SrLaAuTe2S (Cmcm); r²SCAN+rVV10 shifted to the HSE06 gap; n(0) 2.93; high-frequency relative permittivity 8.56; real part of the complex refractive index at 589 nm 3.45; optical anisotropy Δn in the long-wavelength limit 0.143; birefringence at 589 nm 0.336; direct absorption onset at α = 1 μm⁻¹ 1.76 eV
β-silicon triboride; r²SCAN shifted to the HSE06 gap; n(0) 3.10; high-frequency relative permittivity 9.63; real part of the complex refractive index at 589 nm 3.40; optical anisotropy Δn in the long-wavelength limit 0.486; birefringence at 589 nm 0.701; direct absorption onset at α = 1 μm⁻¹ 2.66 eV
NaLiBa2Br6 (P21/c); r²SCAN+rVV10 shifted to the HSE06 gap; n(0) 1.83; high-frequency relative permittivity 3.35; real part of the complex refractive index at 589 nm 1.86; optical anisotropy Δn in the long-wavelength limit 0.015; birefringence at 589 nm 0.015; reciprocal dispersive power 34
SrCaZnAsP (Cmc2$_{1}$); r²SCAN shifted to the HSE06 gap; n(0) 2.92; high-frequency relative permittivity 8.50; real part of the complex refractive index at 589 nm 3.35; optical anisotropy Δn in the long-wavelength limit 0.046; birefringence at 589 nm 0.198; direct absorption onset at α = 1 μm⁻¹ 1.73 eV
RbKSnBr4 (I4mm); r²SCAN+rVV10 shifted to the HSE06 gap; n(0) 2.13; high-frequency relative permittivity 4.52; real part of the complex refractive index at 589 nm 2.11; optical anisotropy Δn in the long-wavelength limit 0.352; birefringence at 589 nm 0.233; direct absorption onset at α = 1 μm⁻¹ 1.48 eV
Rb$_{3}$Tl$_{2}$I$_{5}$ (C2/m); r²SCAN shifted to the HSE06 gap + SOC; n(0) 1.97; high-frequency relative permittivity 3.87; real part of the complex refractive index at 589 nm 2.07; optical anisotropy Δn in the long-wavelength limit 0.034; birefringence at 589 nm 0.054; reciprocal dispersive power 12
Rb2BaMgCl6 (P21/c); r²SCAN+rVV10 shifted to the HSE06 gap; n(0) 1.64; high-frequency relative permittivity 2.68; real part of the complex refractive index at 589 nm 1.66; optical anisotropy Δn in the long-wavelength limit 0.002; birefringence at 589 nm 0.003; reciprocal dispersive power 48
Ba$_{2}$CaH$_{6}$ (P$\bar{3}$m1); r²SCAN shifted to the HSE06 gap; n(0) 1.99; high-frequency relative permittivity 3.96; real part of the complex refractive index at 589 nm 2.08; optical anisotropy Δn in the long-wavelength limit 0.055; birefringence at 589 nm 0.079; reciprocal dispersive power 14
CaCuSbTe3 (P21/m); r²SCAN+rVV10 shifted to the HSE06 gap; n(0) 3.72; high-frequency relative permittivity 13.9; real part of the complex refractive index at 589 nm 4.86; optical anisotropy Δn in the long-wavelength limit 0.111; birefringence at 589 nm 1.113; direct absorption onset at α = 1 μm⁻¹ 1.62 eV
lithium calcium phosphate (P31c); r²SCAN shifted to the HSE06 gap; n(0) 1.62; high-frequency relative permittivity 2.63; real part of the complex refractive index at 589 nm 1.64; optical anisotropy Δn in the long-wavelength limit 0.001; birefringence at 589 nm 0.001; reciprocal dispersive power 75
C$_{10}$H$_{10}$F$_{6}$N$_{2}$Ti (Ibam); r²SCAN+rVV10 shifted to the HSE06 gap; n(0) 1.77; high-frequency relative permittivity 3.12; real part of the complex refractive index at 589 nm 1.82; optical anisotropy Δn in the long-wavelength limit 0.315; birefringence at 589 nm 0.359; reciprocal dispersive power 21
copper molybdate (P2$_{1}$/c); r²SCAN shifted to the HSE06 gap; n(0) 2.10; high-frequency relative permittivity 4.40; real part of the complex refractive index at 589 nm 2.16; optical anisotropy Δn in the long-wavelength limit 0.113; birefringence at 589 nm 0.134; reciprocal dispersive power 24
Sr3Cu2Sc2O5S2 (I4/mmm); r²SCAN shifted to the HSE06 gap; n(0) 2.20; high-frequency relative permittivity 4.83; real part of the complex refractive index at 589 nm 2.28; optical anisotropy Δn in the long-wavelength limit 0.054; birefringence at 589 nm 0.071; reciprocal dispersive power 18
CsErSnI$_{6}$ (P312); r²SCAN+rVV10 shifted to the HSE06 gap; n(0) 2.06; high-frequency relative permittivity 4.24; real part of the complex refractive index at 589 nm 2.18; optical anisotropy Δn in the long-wavelength limit 0.065; birefringence at 589 nm 0.101; reciprocal dispersive power 11
C$_{10}$H$_{6}$Ag$_{2}$N$_{10}$O$_{6}$ (C2/c); r²SCAN+rVV10 shifted to the HSE06 gap; n(0) 1.96; high-frequency relative permittivity 3.85; real part of the complex refractive index at 589 nm 2.24; optical anisotropy Δn in the long-wavelength limit 0.391; birefringence at 589 nm 0.466; direct absorption onset at α = 1 μm⁻¹ 2.04 eV
ScInSnBr$_{6}$ (P312); r²SCAN+rVV10 shifted to the HSE06 gap; n(0) 2.14; high-frequency relative permittivity 4.59; real part of the complex refractive index at 589 nm 2.28; optical anisotropy Δn in the long-wavelength limit 0.080; birefringence at 589 nm 0.112; reciprocal dispersive power 9.6